Q: What does optB88-vdW give for Zn₂ScPd₃ (space group #123) (lattice fixed to that of Mg₂ScPd₃)?
A: The D(E) averaged from about 0.2 eV below to about 0.2 eV above E_F is 0.453 states/eV per atom.

Task: estimate the vdW-DF3-opt2 result for InSn (space group #221).
Answer: D(E) averaged from about 0.2 eV below to about 0.2 eV above E_F 0.540 states/eV per atom and average v_F 12.63 10⁵ m/s

Q: What does r2SCAN+SOC give for Ti₃AuAl₂ (space group #123)?
A: The D(E) averaged from about 0.2 eV below to about 0.2 eV above E_F is 0.877 states/eV per atom.

Task: estimate the DFT-r2SCAN result for LaY4Ag (space group P4/mmm).
Answer: D(E) averaged from about 0.2 eV below to about 0.2 eV above E_F 1.567 states/eV per atom, ħω_p (directional average) 3.289 eV, in-plane Drude plasma frequency 3.667 eV, c-axis Drude plasma frequency 2.358 eV, ρ_0λ averaged over transport directions 14.05 10⁻¹⁶ Ω m² and in-plane ρ_0 × λ (⊥ c) 11.92 10⁻¹⁶ Ω m²

Q: What does DFT-PBEsol give for Al₃PTe₂ (space group #139)?
A: The D(E) averaged from about 0.2 eV below to about 0.2 eV above E_F is 0.288 states/eV per atom, the elastic stiffness c11 is 134.8 GPa, the elastic stiffness c12 is 34.81 GPa, the elastic stiffness c13 is 47.01 GPa, the elastic stiffness c33 is 19.45 GPa and the elastic stiffness c44 is 12.83 GPa.

Q: What does DFT-PBEsol give for Y3FeZn2 (space group P4/mmm)?
A: The D(E) averaged from about 0.2 eV below to about 0.2 eV above E_F is 1.128 states/eV per atom, the spin polarisation near the Fermi level is -35.11 %, the Voigt–Reuss–Hill shear modulus is 29.90 GPa, the Hill Young's modulus E_H is 77.76 GPa, the elastic stiffness c11 is 96.37 GPa and the elastic stiffness c12 is 46.42 GPa.

Task: estimate the DFT-r2SCAN result for Y₃Sc₃AuSi₂ (space group #189).
Answer: D(E) averaged from about 0.2 eV below to about 0.2 eV above E_F 1.432 states/eV per atom

Q: What does LAK give for AgInAu₂ (space group #25)?
A: The D(E) averaged from about 0.2 eV below to about 0.2 eV above E_F is 0.307 states/eV per atom and the average v_F is 10.56 10⁵ m/s.